DFT results

Within r2SCAN, Hf2Ni2Bi (space group P4/mbm) is found to have a resistivity–mean free path product along the worst axis of 34.2 ×10⁻¹⁶ Ω m².
Within r2SCAN, SrIr2Ga5 (space group Immm) is found to have a resistivity–mean free path product along the worst axis of 16.7 ×10⁻¹⁶ Ω m².
Mg4TiPt5 (space group P4/mmm) was studied in r2SCAN, where its resistivity–mean free path product along the worst axis equals 14.3 ×10⁻¹⁶ Ω m² and its spin polarisation of the current equals -4 %.
Ba14Au6N3 (space group P3m1) was studied in r2SCAN, where its resistivity–mean free path product along the worst axis equals 81.8 ×10⁻¹⁶ Ω m².
Zr3PN6 (space group Cmc21) was studied in r2SCAN, where its resistivity–mean free path product along the worst axis equals 494 ×10⁻¹⁶ Ω m².
Within r2SCAN, HfTiNb4 (space group P-1) is found to have a resistivity–mean free path product along the worst axis of 10.4 ×10⁻¹⁶ Ω m².
Mo2RuSi (space group Immm) was studied in r2SCAN, where its resistivity–mean free path product along the worst axis equals 19.5 ×10⁻¹⁶ Ω m².
Within r2SCAN, Zr5Sn3B (space group P63/mcm) is found to have a resistivity–mean free path product along the worst axis of 46.1 ×10⁻¹⁶ Ω m².
Within r2SCAN, Sc2Pt3Al9 (space group C2/c) is found to have a resistivity–mean free path product along the worst axis of 74.1 ×10⁻¹⁶ Ω m² and a spin polarisation of the current of 69 %.
Within r2SCAN, Sc2ZrCu (space group P4/mmm) is found to have a resistivity–mean free path product along the worst axis of 17.7 ×10⁻¹⁶ Ω m².
Sr2Pt4Zn3Ge (space group P-4m2) was studied in r2SCAN, where its resistivity–mean free path product along the worst axis equals 38.0 ×10⁻¹⁶ Ω m².
Within r2SCAN+rVV10, Ba2Zn3Bi4 (space group Cmce) is found to have a resistivity–mean free path product along the worst axis of 131 ×10⁻¹⁶ Ω m².
Within r2SCAN, La2Y2Si2O (space group I4/mmm) is found to have a resistivity–mean free path product along the worst axis of 47.6 ×10⁻¹⁶ Ω m² and a spin polarisation of the current of 31 %.
ZrCoCu (space group Cmcm) was studied in r2SCAN, where its resistivity–mean free path product along the worst axis equals 14.0 ×10⁻¹⁶ Ω m².
Within r2SCAN, Ra3Ni2H12 (space group P-3m1) is found to have a resistivity–mean free path product along the worst axis of 675 ×10⁻¹⁶ Ω m².
SrNiIr2Ga4 (space group R-3m) was studied in r2SCAN, where its resistivity–mean free path product along the worst axis equals 48.2 ×10⁻¹⁶ Ω m².
Within r2SCAN, EuSiTeO6 (space group P312) is found to have a resistivity–mean free path product along the worst axis of 194 ×10⁻¹⁶ Ω m².
Within r2SCAN+rVV10, La6IrP2S3 (space group C2/m) is found to have a resistivity–mean free path product along the worst axis of 74.0 ×10⁻¹⁶ Ω m².
Ti3InAl2 (space group P4/mmm) was studied in r2SCAN, where its resistivity–mean free path product along the worst axis equals 39.5 ×10⁻¹⁶ Ω m².
Within r2SCAN, Nb3Mn8Rh (space group P3m1) is found to have a resistivity–mean free path product along the worst axis of 59.5 ×10⁻¹⁶ Ω m².
Within r2SCAN, Y2Ag3Sn (space group Fmmm) is found to have a resistivity–mean free path product along the worst axis of 23.0 ×10⁻¹⁶ Ω m².
Within r2SCAN, Ca2RhIrSn4 (space group Amm2) is found to have a resistivity–mean free path product along the worst axis of 26.8 ×10⁻¹⁶ Ω m².
Sc4MgPdGa2 (space group R-3m) was studied in r2SCAN, where its resistivity–mean free path product along the worst axis equals 28.4 ×10⁻¹⁶ Ω m².
Ag6AlSn (space group P4/mmm) was studied in r2SCAN, where its resistivity–mean free path product along the worst axis equals 10.5 ×10⁻¹⁶ Ω m².